Simulation summary

- interstitial H in amorphous In-Ga-Sn oxide (In:Ga:Sn = 4:1:1): DD-PBE0 (remark: a learned potential made the glass; not checked against measurements; in r2SCAN it would probably ionise first at most sites) standard deviation of the minimum single-jump activation energy across sites (H hopping among metals, charge -1) 0.40 eV
- O_i in a-In-Ga-Zn-O (In:Ga:Zn = 1:3:2): HSE06 (relaxed in HSE06) (remark: a learned potential made the glass; not checked against measurements; it may sooner change its charge at some sites; a lower hop is often missed) standard deviation over sites of the lowest single-hop barrier (charge -2, the spare oxide ion moves on) 0.46 eV
- single H substituting for one O in amorphous In–Sn oxide of composition In:Sn = 1:1: HSE (remark: a learned potential made the glass; not checked against measurements) σ_sites of the minimum single-hop barrier for H moving from a metal to a hydroxyl, q = +1 0.19 eV
- O vacancy in amorphous In2O3 (in cells of 150 atoms): DD-PBE0 (remark: a learned potential made the glass; not checked against measurements) std. dev. over sites of the lowest single-hop barrier for the vacancy to move, charge +2 0.32 eV
- hydrogen-occupied oxygen vacancy (one H) in a-In-Si-Zn-O, metal atomic ratio In:Si:Zn = 3:1:2: HISS (remark: a learned potential made the glass; not checked against measurements) σ_sites of the minimum single-hop barrier for H moving from a metal to a hydroxyl, q = +1 0.32 eV, standard deviation of the minimum single-jump activation energy across sites (H hopping among metals, charge +1) 0.66 eV
- H_i in a-In-W-O (In:W = 14:1): DD-PBE0 (remark: a learned potential made the glass; not checked against measurements) σ_sites of the minimum single-hop proton hopping barrier to another O, q = +1 0.24 eV
- Cl dopant at the O site of amorphous Ga-Zn-O with cation ratio Ga:Zn = 5:1: HISS (remark: a learned potential made the glass; not checked against measurements; a lower hop is often missed; one hop doesn't show how mobile it is) std. dev. over sites of the minimum single-hop Cl migration energy, charge state +1 0.97 eV
- an O vacancy in amorphous In-Si oxide (In:Si = 14:1): HISS (remark: a learned potential made the glass; not checked against measurements) std. dev. over sites of the lowest single-hop barrier for the vacancy to move, charge +2 0.51 eV